DFT results

crystal & case & theory & remark & ¹⁷O quadrupolar coupling constant C_Q [MHz] \\
\hline
amorphous InGaZnO4 (cooled at 3 K/ps) & O atom (bonded to 1 In and 2 Ga; 3.71 Å from the defect) at interstitial H (charge -1; as H on metal; nearest metals Zn at 1.8 Å, In at 1.9 Å, Zn at 2.5 Å, In at 3.4 Å and Zn at 3.5 Å) & LAK on r2SCAN geometries & such values missed their lab check; a learned potential made the glass; usually not the lowest form at this charge; includes a lasting rearrangement of the glass & 3.78 \\